DFT results

compound & symmetry & method & bulk modulus [GPa] & observed \\
\hline
Ag$_{2}$WS$_{4}$ & I$\bar{4}$2m & r2SCAN+rVV10 & 25 & - \\
Sr$_{3}$Ce$_{2}$O$_{6}$ & C2/m & DFT (r2SCAN) & 80 & - \\
Y$_{2}$V$_{2}$Si$_{3}$O$_{12}$ & I4$_{1}$/acd & r2SCAN+U+rVV10 & 168 & - \\
Tl$_{4}$SrTeSe$_{2}$ & I4/mcm & r2SCAN+rVV10 & 33 & - \\
BaB$_{2}$O$_{4}$ & R$\bar{3}$ & DFT (r2SCAN) & 46 & BaB2O4 (phase not stated): bulk modulus 60.6 GPa \\
Mg$_{2}$ZnO$_{3}$ & P4/mmm & DFT (r2SCAN) & 175 & - \\
Lu$_{2}$TiTa$_{2}$Si$_{4}$ & Pnma & DFT (r2SCAN) & 148 & - \\
Na$_{3}$Ni$_{2}$O$_{6}$ & C2/m & DFT (r2SCAN) & 111 & - \\
MnNi2 & C2/m & DFT (r2SCAN) & 174 & - \\
V$_{8}$Si$_{3}$Te$_{7}$ & Amm2 & DFT (PBEsol) & 35 & - \\
Hf$_{3}$TaWSi$_{3}$N & P$\bar{6}$c2 & DFT (r2SCAN) & 213 & - \\
SrBiO2Cl & Cmcm & r2SCAN+rVV10 & 50 & - \\